First-principles data

Within r2SCAN, Al4CO4 (space group Cmc21) (+1% uniaxial strain along [010]) is found to have a lowest zone-centre optic mode frequency (negative when imaginary) of 157.5 cm-1, a direction-averaged optical dielectric constant of 3.138 and an isotropically averaged refractive index n(λ → ∞) of 1.771. Measurements on unstrained Al4CO4 (orthorhombic) find a refractive index of 2.01 (at 589 nm, greatest principal value). Within PBEsol, gamma-triphosphorus pentanitride (space group Imm2) is found to have a lowest zone-centre optic mode frequency (negative when imaginary) of 250.1 cm-1, a lattice thermal conductivity at 300 K, averaged over x, y and z of 85.40 W/(m·K) and a κl,avg (300 K, no isotope scattering) of 85.57 W/(m·K). Within r2SCAN, ScInS3 (space group R3c) (on the lattice of ScBiS3) is found to have a lowest zone-centre optic mode frequency (negative when imaginary) of 68.47 cm-1, a direction-averaged optical dielectric constant of 7.823 and an isotropically averaged refractive index n(λ → ∞) of 2.797. Within HSE06, AgCuAl (space group I4mm) is found to have a lowest zone-centre optic mode frequency (negative when imaginary) of 139.8 cm-1. Within MACE-MPA-0 (machine-learned potential), Ca2SnGeSe4 (space group P2/m) (-2.25% biaxial strain in the (001) plane, other dimensions held) is found to have a lowest zone-centre optic mode frequency (negative when imaginary) of -32.34 cm-1. Cu2MoBr6 (space group R-3) (-2.4% biaxial strain in the (0001) plane) was studied in r2SCAN+D3(BJ), where its lowest zone-centre optic mode frequency (negative when imaginary) equals 42.80 cm-1. Within HSE12, cubic CaFeO3 (space group Pm-3m) (on the lattice of SrFeO3) is found to have a lowest zone-centre optic mode frequency (negative when imaginary) of 54.82 cm-1. Within SG4, NaTlSe2S (space group Cm) is found to have a lowest zone-centre optic mode frequency (negative when imaginary) of 48.28 cm-1. AgCu4Sn (space group F-43m) was studied in MACE-MPA-0 (machine-learned potential), where its lowest zone-centre optic mode frequency (negative when imaginary) equals 60.97 cm-1. CsLaIn2Br6 (space group R3) was studied in r2SCAN, where its lowest zone-centre optic mode frequency (negative when imaginary) equals 27.45 cm-1. Within PBEsol, Ta7Mo (space group Cmmm) (-2.4% biaxial strain in the (010) plane, other dimensions held) is found to have a lowest zone-centre optic mode frequency (negative when imaginary) of 105.3 cm-1. Within r2SCAN, K2TlCl3 (space group Immm) is found to have a lowest zone-centre optic mode frequency (negative when imaginary) of 45.73 cm-1, a direction-averaged optical dielectric constant of 2.804 and an isotropically averaged refractive index n(λ → ∞) of 1.674. Within PBEsol, ScPt2Al (space group P63/mmc) is found to have a lowest zone-centre optic mode frequency (negative when imaginary) of 64.36 cm-1, a phonon contribution to the basal-plane electrical resistivity at 300 K of 20.93 uOhm cm, a phonon contribution to the c-axis resistivity at 300 K of 35.85 uOhm cm, an electron-phonon coupling constant λ of 0.467 and an electronic mean free path at T = 300 K of 6.197 nm. MgWRh2 (space group P4/mmm) (+4.5% biaxial strain in the (100) plane, other dimensions held) was studied in PET-OMAD-S (machine-learned potential), where its lowest zone-centre optic mode frequency (negative when imaginary) equals 116.4 cm-1. SbI3Br2Cl6 (space group P-1) (at 1.5 GPa) was studied in r2SCAN+D3(BJ), where its lowest zone-centre optic mode frequency (negative when imaginary) equals 45.41 cm-1. HfV2B6 (space group P6/mmm) was studied in MACE-MPA-0 (machine-learned potential), where its lowest zone-centre optic mode frequency (negative when imaginary) equals 203.6 cm-1. BaFe2PAs (space group I4mm) was studied in HSE06, where its lowest zone-centre optic mode frequency (negative when imaginary) equals 97.66 cm-1. TaIr5 (space group Cmmm) (+1.5% biaxial strain in the (001) plane) was studied in HSE06, where its lowest zone-centre optic mode frequency (negative when imaginary) equals 109.0 cm-1. Cd6S5Se (space group R3m) was studied in PBEsol, where its lowest zone-centre optic mode frequency (negative when imaginary) equals 23.77 cm-1. Within PBEsol, HfZrRh4 (space group F-43m) is found to have a lowest zone-centre optic mode frequency (negative when imaginary) of -93.63 cm-1. Within PET-MAD-S 1.6 (machine-learned potential), Zn2Hg4Se5Te (space group P3m1) (+3% biaxial strain in the (10-10) plane) is found to have a lowest zone-centre optic mode frequency (negative when imaginary) of 17.75 cm-1. CrMo3Ru2 (space group R-3m) (-2.4% biaxial strain in the (11-20) plane) was studied in HSE06, where its lowest zone-centre optic mode frequency (negative when imaginary) equals 71.24 cm-1. Ga6N3PAs2 (space group P31m) was studied in PBEsol, where its lowest zone-centre optic mode frequency (negative when imaginary) equals 76.23 cm-1. Within PBEsol, Zr2Pt2GaSb (space group I-42d) (+1.6% uniaxial strain along [110]) is found to have a lowest zone-centre optic mode frequency (negative when imaginary) of 95.79 cm-1.